First-principles data

| compound | case | functional | remark | energy of the solute at its most stable segregation site minus that on a substitutional site in bulk RuAl [eV] |
|---|---|---|---|---|
| Ru-substituting Ni at the [001] symmetric tilt Σ5 (310) grain boundary in CsCl-type RuAl | one solute atom per 0.84 nm² | r²SCAN | not checked against measurements | 0.22 |